Calculated properties

With r2SCAN, we obtain for a Ga atom (bonded to 4 O at 1.82 to 1.85 Å) in InGaZnO4 with an amorphous structure (pristine, quenched model 6) (remark: such values missed their lab check; a learned potential made the glass) a gallium-71 quadrupolar coupling C_Q of 9.0 MHz and an asymmetry parameter of the nuclear quadrupole interaction of 0.49.